First-principles data

Formula, Space group, Case, Functional, Result
Al₂PAs, R3m, "neutral native arsenic interstitial, simulation box of 28 atoms", PBEsol, calculated E_LUMO − E_HOMO 0.000 eV
CsCdIBr₂, P4/mmm, -, MACE-MPA-0 (machine-learned potential), maximum zone-centre vibrational frequency of the computational cell 153.9 cm^-1
MgZnO₂, P4̄m2, "neutral zinc monovacancy, simulation box of 32 atoms", PBE, net spin magnetisation per cell 2 Bohr magnetons; maximum site-projected spin moment 0.353 Bohr magnetons
HfSn₃O₈(010) surface, Cmmm, slab thickness = 10.3 Å, PBE, VBM depth below vacuum 7.11 eV